{"compound": "BiLaSrBaO6", "space_group": "Cm", "system": "constrained to the BaSrLaTaO6 lattice", "method": "DFT-PBEsol", "median energy of the optical transitions [eV]": 7.478}
{"compound": "ytterbium(II) iodide", "space_group": "Pnnm", "system": "strained +3.6% in shear between [001] and [100]", "method": "DFT-r2SCAN", "median energy of the optical transitions [eV]": 7.330, "energy relative to the unstrained cell [meV/atom]": 1.463, "shear stress [GPa]": 0.322}
{"compound": "potassium oxide", "space_group": "Pnma", "method": "HSE06+BSE", "median energy of the optical transitions [eV]": 5.642}
{"compound": "Ti2CaO5", "space_group": "P-1", "method": "SCAN", "median energy of the optical transitions [eV]": 6.810}
{"compound": "SnCoTe", "space_group": "P21/c", "system": "constrained to the RhSnTe lattice", "method": "DFT-r2SCAN", "median energy of the optical transitions [eV]": 1.726}
{"compound": "In2SnF4", "space_group": "I4/mmm", "method": "G0W0+BSE", "median energy of the optical transitions [eV]": 3.967}
{"compound": "Ga3Y5N8", "space_group": "C222", "method": "DD-RSH-CAM", "median energy of the optical transitions [eV]": 6.510}
{"compound": "As4Se2S3", "space_group": "C2/c", "system": "-3.6% uniaxial strain parallel to [100]", "method": "DFT (LDA)", "median energy of the optical transitions [eV]": 3.185}
{"compound": "β-gallium selenide", "space_group": "P63/mmc", "system": "+0.5% uniaxial strain parallel to [0001]", "method": "rev-vdW-DF2", "median energy of the optical transitions [eV]": 4.316, "energy relative to the unstrained cell [meV/atom]": 0.001, "uniaxial stress, positive in tension [GPa]": 0.160}
{"compound": "LiSeAsS", "space_group": "Cm", "method": "HSE06+BSE", "median energy of the optical transitions [eV]": 1.631}
{"compound": "InAl3Te4", "space_group": "P63mc", "method": "SCAN", "median energy of the optical transitions [eV]": 4.442}
{"compound": "N", "space_group": "P63/mmc", "method": "MN15-L", "median energy of the optical transitions [eV]": 12.05}